Calculated properties

Task: estimate the HISS result for interstitial O in monoclinic ZrO2 (P21/c) (net spin 0 μB at charge 0 and 1 μB at charge -1) (remark: a lower electronic state was found; one charge is never the lowest (negative U); one vibration describes it poorly; from an extrapolated curve; such values missed their lab check).
Answer: SHR in charge state -1, from the geometry of charge state 0 140